Within SevenNet-l3i5 (machine-learned potential), Ba2Sc2P2N (I4/mmm) is found to have an isotropic shear modulus μ (Hill approximation) of 15.87 GPa, a modulus of elasticity (Hill average) of 40.10 GPa, an elastic stiffness c11 of 132.7 GPa, an elastic stiffness c12 of 42.82 GPa, an elastic stiffness c13 of 3.87 GPa and an elastic stiffness c33 of 15.45 GPa. Within r2SCAN+rVV10, Ag4NiAu (P4/mmm) (on the lattice of Rh4NiAu) is found to have a D(E) averaged from about 0.2 eV below to about 0.2 eV above E_F of 0.358 states/eV per atom. InGaAl3P5 (Imm2) (-1% (001) biaxial strain) was studied in r2SCAN, where its ε_s equals 10.4. W2MoS6 (Cm) (+1.2% (001) biaxial strain) was studied in rVV10 (remark: without LO-TO splitting), where its maximum zone-center phonon frequency (no LO-TO splitting) equals 424 cm-1. Within PET-OMAD-S (machine-learned potential), InB3P2As2 (Cm) is found to have an isotropic shear modulus μ (Hill approximation) of 73.63 GPa, a modulus of elasticity (Hill average) of 181.2 GPa, a Hill-averaged Poisson ratio of 0.231, an empirically estimated Vickers hardness of 11.12 GPa, a longitudinal sound velocity v_l (polycrystalline) of 6.610 km s⁻¹ and a polycrystalline transverse sound velocity of 3.912 km s⁻¹. Bi2InSbSe6 (Pm) was studied in PBEsol (remark: doubtful), where its average high-frequency dielectric constant equals 16.14 and its isotropically averaged refractive index n(λ → ∞) equals 4.018. Y2CN2O2 (P63/mmc) (uniaxially strained by +2.25% along [0001]) was studied in r2SCAN, where its calculated electronic band gap equals 4.44 eV. ScHfAu2 (Fm-3m) was studied in PET-OMat-S (machine-learned potential), where its elastic stiffness c44 equals 43.54 GPa, its Hill-averaged Poisson ratio equals 0.382, its longitudinal sound velocity v_l (polycrystalline) equals 3.559 km s⁻¹, its polycrystalline transverse sound velocity equals 1.553 km s⁻¹ and its Debye temperature (elastic) equals 193.4 K. MoIr5 (Cmmm) (16 GPa) was studied in r2SCAN+SOC, where its D(E) averaged from about 0.2 eV below to about 0.2 eV above E_F equals 0.660 states/eV per atom. Within MACE-MPA-0 (machine-learned potential), Zr3ScAu4 (I4mm) (remark: doubtful: the cell and its end members may not have kept one structure) is found to have a ΔH_mix relative to ZrAu (P4/nmm) and ScAu (P4/nmm) of 16.22 meV per atom. Within vdW-DF, La3ZnN3 (P4/mmm) is found to have an E_form of -1.30 eV per atom. Within HSE06, AgLi2LaP2 (P-3m1) (uniaxially strained by -3% along [0001]) is found to have an a-axis lattice constant of 4.297 Å, a length of lattice vector c of 6.672 Å, a volumetric mass density of 5.020 g/cm³, an average nearest-neighbor distance ⟨d_NN⟩ of 2.660 Å, a minimum distance from P to its nearest neighbors of 2.573 Å and a distance from phosphorus to the furthest atom in its first coordination sphere of 3.011 Å. Within r2SCAN, Sc2Ru3Pt (R-3m) is found to have a D(E) averaged from about 0.2 eV below to about 0.2 eV above E_F of 0.637 states/eV per atom. KPO3 (potassium metaphosphate) (R3m) was studied in LDA, where its effective mass of electrons equals 0.62 m_0. PtAg5 (P-62m) was studied in PET-OMat-S (machine-learned potential), where its E_form equals -0.01 eV per atom. CoRh3Sn8 (P422) was studied in PBEsol, where its average volume per atom equals 19.0 A^3/atom.